First-principles data

Task: estimate the DFT-r2SCAN result for the (111) surface of cesium osmium chloride Cs2OsCl6 [Fm-3m, #225] (11.7 Å film).
Answer: average DOS within approximately ±0.2 eV of the Fermi level 0.572 states/eV per atom, spin polarisation in the vicinity of the Fermi level -100 % and maximum atom-resolved spin moment 1.541 Bohr magnetons

Task: estimate the SCAN0 result for Cs3 F1 H2 [I4/mmm, #139].
Answer: calculated width of the largest electronic gap close to EF 4.466 eV and calculated gap between the highest occupied and lowest unoccupied levels 4.466 eV

Task: estimate the DFT-HSE06 result for As2 Co2 Cu1 O8 [P-1, #2].
Answer: net magnetization 0.54 μB/atom

Task: estimate the DFT-r2SCAN result for platinum incorporated on the gold sublattice (Pt_Au) in Y-Au-Ga compound YAuGa6 [P4/mmm, #123] (1 in 4).
Answer: average DOS within approximately ±0.4 eV of the Fermi level 0.259 states/eV per atom

Task: estimate the vdW-DF-cx result for the Ba-Pd-Sn compound BaPdSn3 [I4mm, #107].
Answer: average DOS within approximately ±0.2 eV of the Fermi level 0.352 states/eV per atom

Q: What does DFT-HSE06 give for an As1 Ga2 In3 Sb4(010) slab [Cm, #8] (8.9 Å film)?
A: The calculated direct band gap is 1.285 eV.

Task: estimate the DFT-PBEsol result for La6PtSe5 [C2/m].
Answer: average DOS within approximately ±0.4 eV of the Fermi level 0.586 states/eV per atom

Task: estimate the DFT-PBEsol result for the (100) surface of Na2CdGeO4 [I-4] (12.8 Å film).
Answer: electron affinity χ 4.33 eV

Q: What does optB88-vdW give for tantalum incorporated on the titanium sublattice (Ta_Ti) in Ti-Ir-Zn compound TiIrZn2 [F-43m, #216] (1 in 8) (remark: doubtful: it includes the strain energy of another functional's geometry)?
A: The substitution energy is 0.62 eV.

Task: estimate the MS-PBEl result for Nb2MoSe4Te2 [P3m1] (remark: doubtful: it includes the strain energy of another functional's geometry).
Answer: E_form -0.62 eV/atom

Q: What does TM give for the rubidium strontium antimonide RbSrSb [P4/nmm, #129]?
A: The volume is 44.6 A^3/atom.

Q: What does DFT-PBEsol give for the Li-Cd-Ag compound Li2Cd2Ag [P4/m, #83]?
A: The volume is 17.3 A^3/atom.

Q: What does SG4 give for the (110) surface of Sc-Ti-Cu-Al compound ScTiCu4Al2 [I4_1/amd, #141] (10.7 Å film)?
A: The calculated band gap is 0.00 eV.

Q: What does DFT-PBEsol give for indium incorporated on the bismuth sublattice (In_Bi) in Y-Cu-Bi compound Y6CuBi2 [P31m, #157] (1 in 6)?
A: The spin polarisation in the vicinity of the Fermi level is -0.64 % and the maximum atom-resolved spin moment is 0.250 Bohr magnetons.

Task: estimate the HISS result for silicon incorporated on the gallium sublattice (Si_Ga) in Y-Ir-Ga compound Y2Ir3Ga [P6_3/mmc, #194] (1 in 6).
Answer: average DOS within approximately ±0.4 eV of the Fermi level 0.372 states/eV per atom

Q: What does DFT-r2SCAN give for N substituting for O in Ba3SiO [Pnma] (1 in 8)?
A: The length of lattice vector a is 7.618 Å, the cell parameter along the b axis is 10.76 Å, the c is 7.563 Å, the average distance from the impurity site to the 6 nearest atoms is 2.706 Å and the ΔV/V (per-atom volumes) is 0.225 %.